Computed values

compound & space group & method & average Sb-site bond length (3 nearest neighbors) [Å] \\
\hline
SiGe$_2$Sb$_4$ & P2$_1$/m, monoclinic & DFT (PBEsol) & 2.710 \\
SbBN2 & C2/m & rVV10 & 2.063 \\
GaB$_3$N$_3$Sb & Cm, monoclinic & PBE+D3(BJ) & 2.352 \\